| Crystal | Space group | Functional | Volume per atom [Å³ per atom] |
|---|---|---|---|
| K2NbAsO6 | Fm-3m | GGA-PBEsol | 11 |